CdTe (F-43m) with Sb on 3.12% of the Te sites (4.5×10²⁰ cm⁻³) (periodic array of neutral dopants, at the undoped r2SCAN+rVV10 lattice, no spin-orbit coupling) was studied in LAK on r2SCAN geometries (remark: not checked against measurements), where its average energy of the Sb p-derived valence-band level, referenced to the valence band maximum equals -0.27 eV, its bottom of the Sb p level in the valence band (above the valence band edge) equals -0.42 eV, its top of the Sb-p-derived valence-band states above the valence band maximum equals -0.14 eV, its occupation of the Sb p-like state in the valence band equals 98 % and its share on Sb of the Sb p level in the valence band equals 29 %. Within PBEsol, Zn at the coincidence-site interface joining Rh(111) to TiN(001) (one solute atom per 1.00 nm², matched at 16:11 surface cells, rotated by 4.3°, TiN strained by 2.4% and -0.8%) (remark: the same calculation in r2SCAN missed its lab check; an idealized interface, with no sites tried inside the TiN) is found to have a Rice-Wang embrittlement energy per solute atom, signed negative for embrittlers and positive for cohesion enhancers, solute ending up on the Rh fracture surface of -0.41 eV. C trapped at a vacancy of Ta in Ta2N (P-31m, no. 162) (C next to 5 Ta, host N displaced off the lattice sites) was studied in r²SCAN (remark: not checked against measurements; the lowest interstitial has a host atom off its site, which may take a high barrier to reach; in the undisturbed crystal it would dissolve less, bind to vacancies more strongly and perhaps move faster), where its binding energy Eb between the vacancy and the C interstitial (zero-point vibrations omitted, positive if binding is favourable) equals 0.18 eV and its ZPE-corrected binding energy of interstitial carbon to the vacancy (positive for attraction) equals 0.19 eV. the gas-phase addition Mo((CH3)3CN)2Cl2 + Si2H6 → Mo(SiH3NC(CH3)3)((CH3)3CN)(SiH3)Cl2 was studied in transition-state theory with Eckart tunneling on ωB97M-V//ωB97X-D3(BJ) (remark: not checked against measurements; may be far slower at low pressure), where its log10 of the per-collision reaction probability at 100 °C in the high-pressure limit equals -21.5, its log10 of the per-collision reaction probability at 200 °C in the high-pressure limit equals -18.3, its log10 of the per-collision reaction probability at 300 °C in the high-pressure limit equals -16.2 and its log10 of the per-collision reaction probability at 400 °C in the high-pressure limit equals -14.7. Within PW6B95-D3(BJ)//ωB97X-D3(BJ), the gas-phase silylation MoH2(EtCp)2 + SiH4 → MoH2(EtCp)(SiH3) + EtCpH (EtCpH: 1-ethylcyclopentadiene) (remark: not checked against measurements; the saddle lies below the separated products; part of the path wasn't followed, so the barrier may be higher) is found to have a 298 K activation enthalpy for the triplet channel measured from the separated-reactant asymptote of 233.4 kJ mol⁻¹. A free-standing 1.14 nm thick (100) film of Rh (Fm-3m, no. 225) (6 atomic layers, with 6.9 Cl atoms/nm² adsorbed in an ordered layer on the top face) was studied in RPBE on rescaled r2SCAN geometries (remark: functionals differ widely on its moments), where its DOS at EF per conductor atom equals 1.66 states/(eV atom). Within RPBE at r2SCAN's lattice, C on Si's site next to interstitial H in 3C-SiC (F-43m) (3C polytype, charge 0, C3v symmetry, local vibrational mode: the 3rd highest of 5, mostly of atoms other than the defect's H and C, degenerate, in a phonon gap) (remark: its lab check passed, but had no case like this) is found to have a harmonic wavenumber ν̃ of 715 cm-1. Within a mean-field microkinetic model on optB88-vdW//rev-vdW-DF2 (worse than guessing on published processes), the Cp2MoH2/purge/CH3OH/purge sequence for thermal ALD of Mo on Mo(111) (doses: 10 Pa for 2 s then 100 Pa for 10 s, with 5 s purges) (remark: this model missed its lab check; the precursor already loosens a ligand as it lands; the model has no sink for the precursor's carbon, so any that stays limits growth; no growth of Mo, with solid C favoured; that may be false, as this functional puts deposition too far uphill) is found to have a net areal density of Mo atoms added per cycle at 100 °C of 0.00 atoms/nm², a net areal density of Mo atoms added per cycle at 200 °C of 0.00 atoms/nm², a net areal density of Mo atoms added per cycle at 300 °C of 0.00 atoms/nm² and a net areal density of Mo atoms added per cycle at 400 °C of 0.00 atoms/nm². O3 on clean ZrN(100) (coverage 0.73 per nm², intact) was studied in vdW-DF2 (remark: the same calculation in r2SCAN+rVV10 missed its lab check; at best metastable, as a reacted form is lower in r2SCAN+rVV10), where its adsorption energy, defined as E(adsorbate/surface) − E(surface) − E(free adsorbate) equals -5.69 eV. Within r²SCAN, a Zn atom (bonded to 4 O; 2.85 Å from the defect) at interstitial H (charge +1; as a hydroxyl; nearest metals Zn at 2.3 Å, Zn at 2.4 Å, Zn at 2.5 Å, Ga at 2.8 Å and Zn at 2.8 Å) in amorphous phase of In-Ga-Zn-O with 1:3:6 cation stoichiometry (remark: such values missed their lab check; a learned potential made the glass; the sign means little, as η is near 1) is found to have a ⁶⁷Zn quadrupole coupling C_Q (eQV_zz/h) of 23.7 MHz and an EFG asymmetry parameter η of 0.98. A Ga atom (bonded to 4 O at 1.82 to 1.89 Å) (the highest in coupling of 4 such) in a-InGaO (In:Ga = 1:5) (defect-free, quenched sample 4) was studied in r2SCAN with semicore states (remark: such values missed their lab check; a learned potential made the glass), where its ⁷¹Ga NMR quadrupolar coupling parameter C_Q equals 18.4 MHz. Within DD-PBE0 on HSE06 geometries, the W_Hf–Al_Zr center in HfZrO4 (Pc, no. 7) (polar orthorhombic phase, Hf and Zr in alternate (001) planes, charge -3, spin 1, about C1 symmetry, nucleus: W with 6 O at 2.09 to 2.26 Å and 1 Zr at 2.77 Å, part of the defect and with the most spin) (remark: transition-metal guests' couplings missed their lab check; much of the isotropic part may be the PAW potential's error; the PAW potential made test molecules' isotropic parts too large; the orbital term is left out, and may be large; the isotropic part lacks core polarization) is found to have a ¹⁸³W Fermi contact coupling a_iso of -187 MHz. An ordered monolayer of the amine C4H11N (R-NH2 → RNH2*, R = butyl) on bare Nb(110) (3.72 molecules per nm², 2 per cell) was studied in rev-vdW-DF2 (remark: not checked against measurements), where its energy of reaction per attached molecule starting from the unfunctionalised substrate and the gas (negative if downhill) equals -1.22 eV, its area-normalized reaction energy with respect to the uncoated substrate and the vapor (negative values favorable) equals -4.5 eV/nm² and its WF of the uncoated surface equals 4.68 eV. One N2 molecule in vitreous As2Se3 (at one cell's lowest site, centred 2.84 Å from the nearest atom of the undisturbed glass, closest contact N to Se 3.15 Å) was studied in rev-vdW-DF2 on r2SCAN+rVV10 geometries (remark: not checked against measurements; a learned potential made the glass), where its solution energy (relative to the free gas, negative if bound) equals -0.03 eV. Within HSE06, W_i in InAl3As4 (P-43m, no. 215) (an ordered alloy) (remark: a lower state may be missing; spin-orbit coupling matters here, and is left out; less sure for a partly filled d or f shell; a charge may not be stable; this method missed its lab check) is found to have a (3+/2+) charge transition level above the VBM of 0.13 eV and a (3+/2+) charge transition level below the CBM of 2.02 eV. The reaction Na-O + HF → Na-F + H-O of one molecule with one Na-O bond in amorphous Na2Si2O5 (at one 2.55 Å bond picked for a low transition state, with the attacked Na bonded to 5 O, and the leaving O to 1 Si and 3 Na at angles of 84°, 89° and 161° to the bond) was studied in PBE0-D3(BJ) on r2SCAN+rVV10 geometries (remark: a learned potential made the glass; the molecule falls apart with no barrier; the attacked bond doesn't fully break), where its calculated Γ-point band gap of the product supercell equals 6.18 eV. Within HSE06+rVV10 on r2SCAN+rVV10 geometries, one Nb atom on free-standing monolayer 1H-MoTe2 with one Te vacancy in the upper face (where it lands from above, in a periodic sheet of 62 atoms) is found to have a top filled electronic level, measured from the vacuum level on the side where the atom sits of -4.77 eV and an E_LUMO − E_vac (atom side) of -3.75 eV. Within r2SCAN with semicore states, a Ga atom (bonded to 5 O at 1.88 to 1.99 Å) in amorphous phase of In-Ga-Zn-O with 1:4:1 cation stoichiometry (defect-free, quenched sample 8) (remark: such values missed their lab check; a learned potential made the glass) is found to have a ⁷¹Ga NMR quadrupolar coupling parameter C_Q of 14.6 MHz. Within r2SCAN on HSE06 geometries, the Zr_Si–P_Si center in quartz (SiO2) (P3221, no. 154) (charge 0, spin 1/2, about C1 symmetry, nucleus: O with 1 Si at 1.63 Å, 1 P at 1.73 Å and 1 Zr at 2.76 Å, 1.73 Å from the atom with the most spin) (remark: this charge is never the stable one; in a test radical the isotropic part was over 25% off the all-electron value) is found to have an isotropic hyperfine parameter a for ¹⁷O of -158 MHz and an axial component of the ¹⁷O hyperfine tensor, (A∥ − A_iso)/2 of -28.0 MHz. a missing indium atom near the interface of In0.5Ga0.5As coherently grown on InP(001) (3.7 Å into the InP from interface 1, at a site bonded to 4 P) was studied in HISS (remark: one site in one model; one charge is only metastable; the defect moves or rebonds away from this site; the same calculation in HSE06 missed its lab check), where its Et − Ev (+1/0), In0.5Ga0.5As equals 0.91 eV. An O atom (bonded to 1 Ga and 2 Zn at 1.78 to 1.95 Å) in amorphous In-Ga-Zn oxide (In:Ga:Zn = 2:3:1) (defect-free, quenched sample 4) was studied in LAK on r2SCAN geometries (remark: such values missed their lab check; a learned potential made the glass), where its C_Q (e²qQ/h) of ¹⁷O equals 4.85 MHz. A Zn atom (bonded to 4 O; 3.33 Å from the defect) at an O vacancy (charge 0; the missing O was bonded to 4 Zn; nearest metals Zn at 1.7 Å, Zn at 1.8 Å, Zn at 1.9 Å, Zn at 2.1 Å and Zn at 3.2 Å) in a-InZnO (In:Zn = 1:5) was studied in HSE06 on r2SCAN geometries (remark: such values missed their lab check; a learned potential made the glass; it may ionize in a larger cell), where its ⁶⁷Zn quadrupole coupling C_Q (eQV_zz/h) equals 33.7 MHz. Within optB88-vdW//rev-vdW-DF2, the surface dissociation step CH3CH2CH2CH* + * → CH3CH2CH2C* + H* on Al/Ru-terminated RuAl(110) (remark: not checked against measurements) is found to have a ΔEr (each adsorbed species calculated separately) of -0.76 eV. Within LAK on r2SCAN geometries, a Zn atom (bonded to 4 O; 3.02 Å from the defect) at an O vacancy holding one H (charge -1; as H on metal; the missing O was bonded to 4 In; nearest metals In at 1.5 Å, In at 2.1 Å, In at 2.2 Å, In at 2.5 Å and Zn at 3.7 Å) in amorphous In-Ga-Zn oxide (In:Ga:Zn = 5:1:6) (remark: such values missed their lab check; a learned potential made the glass; it may ionize in a larger cell; metals trap two of the electrons, and in HSE06 such forms are almost never as stable as charge +1) is found to have a ⁶⁷Zn quadrupole coupling C_Q (eQV_zz/h) of 19.9 MHz. Within DD-r2SCAN + one-dimensional multiphonon theory with HSE06 coupling, V_Al in theta-Al2O3 (C2/m, no. 12) (on the Al site with 4 O neighbours at a mean 1.77 Å, net spin 3 μB at charge 0 and 2 μB at charge -1) (remark: the spin is unsure; from an extrapolated curve; near or past the s-wave limit, so it only shows fast capture; such values missed their lab check badly, and real capture can be far faster) is found to have a hole capture cross section by direct multiphonon emission at room temperature for the defect in charge state -1 of 3.2e-14 cm². Within HSE06 on r2SCAN+rVV10 geometries, antipolar orthorhombic (Pbca) HfO2 with La on 9.38% of the cation sites and V on 9.38% of the cation sites (stress-free, one quasi-random Hf26La3V3O64 cell) (remark: not checked against measurements) is found to have a calculated band-gap energy (counting any defect levels) of 2.58 eV. The S_O–Cu_Zn center in ZnO (in its lowest form at each charge) was studied in HSE06 (remark: not checked against measurements), where its Fermi level above EV at which the stable charge state changes between +1 and 0, for a hydrostatic volume change of -1.5% equals 0.494 eV and its ε(+1/0) − E_VBM for the lowest-energy orientation under [100] uniaxial stress at +1% strain equals 0.503 eV. Within r²SCAN, a Zn atom (neighbours O at 1.92, 1.95, 1.97 and 2.13 Å; nearest metal Zn at 2.69 Å; 2.83 Å from the defect) at interstitial H (charge +1; as a hydroxyl; nearest metals In at 2.7 Å, In at 2.8 Å, Zn at 2.8 Å, In at 2.9 Å and In at 3.1 Å) in a-InZnO (In:Zn = 2:1) (remark: such values missed their lab check; a learned potential made the glass) is found to have a ⁶⁷Zn quadrupole coupling C_Q (eQV_zz/h) of 35.2 MHz and an EFG asymmetry parameter η of 0.48. Within LAK on r2SCAN geometries, an O atom (neighbours Zn at 1.88 Å (which has 4 O), Zn at 1.89 Å (3 O), Zn at 1.91 Å (4 O); 3.21 Å from the defect) at an O vacancy (charge 0; the missing O was bonded to 1 Ga and 3 Zn; nearest metals Zn at 1.6 Å, Zn at 1.7 Å, Ga at 1.8 Å, Zn at 2.3 Å and Zn at 3.5 Å) in a-GaZnO (Ga:Zn = 1:2) (remark: such values missed their lab check; a learned potential made the glass) is found to have a C_Q (e²qQ/h) of ¹⁷O of 4.30 MHz and an EFG asymmetry parameter η of 0.31. Within HSE06, the F_i–Zn_In center in bixbyite In2O3 (Ia-3, no. 206) (in its lowest form at each charge) (remark: the pair may not be bound; not checked against measurements) is found to have a formation energy relative to the unstrained crystal at -1.5% hydrostatic volume strain, charge -2, Fermi energy at the valence band edge of 70 meV, a formation energy relative to the unstrained crystal at +1.5% hydrostatic volume strain, charge -2, Fermi energy at the valence band edge of -75 meV, an E_f(ε) − E_f(0) for charge state q = -2 with EF at the VBM, biaxial strain ε = -2% in the (001) plane, most favorable orientation of 33 meV, an E_f(ε) − E_f(0) for charge state q = -2 with EF at the VBM, biaxial strain ε = +2% in the (001) plane, most favorable orientation of -159 meV, a change in defect formation energy at -1% strain under uniaxial stress along [110] for charge state -2, most favorable orientation, Fermi level at the VBM of -23 meV and a change in defect formation energy at +1% strain under uniaxial stress along [110] for charge state -2, most favorable orientation, Fermi level at the VBM of -47 meV. Dissolved Sn in Nb4N3 (I4/mmm, no. 139) (rich limits set by the pure elements or spontaneous vacancies, ignoring other compounds) was studied in PBEsol on r2SCAN geometries (remark: not checked against measurements), where its equilibrium Ea for interstitial diffusion from the ground-state site, Nb-rich equals 5.97 eV and its equilibrium Ea for interstitial diffusion from the ground-state site, N-rich equals 8.01 eV. initially adsorbate-free Si(111)-(2×2) with adatoms and rest atoms, bearing 7.8 adsorbed HF per nm² (1.53 nm² cell) was studied in RPBE//r2SCAN+rVV10 (remark: a rebuilt layer, which a real surface needn't reach; r2SCAN+rVV10 missed its lab check on level shifts), where its shift of the vacuum level from the unmodified surface, relative to the potential deep in the slab equals 0.96 eV.